V_O + NH complex near the a-HfO2/a-InGa3Zn2O8 interface, 0.7 Å into the a-InGa3Zn2O8 from interface 1 by HISS (remark: one site in one model; the passivant doesn't stay bonded at the defect; includes a wider rearrangement of the stack; the same calculation in HSE06 missed its lab check) => (+4/0) charge transition level above the a-InGa3Zn2O8 VBM 2.59 eV
interstitial-type H defect near the boundary of non-crystalline Al2O3 on non-crystalline InGa3Zn2O8, 5.7 Å from interface 2 in a-Al2O3, bonded to 1 O for q = +1 and to 2 Al for q = -1 by HISS (remark: one site in one model; one charge is only metastable; its depth differs with its charge; the same calculation in HSE06 missed its lab check) => (+1/-1) charge transition level above the a-InGa3Zn2O8 VBM 4.55 eV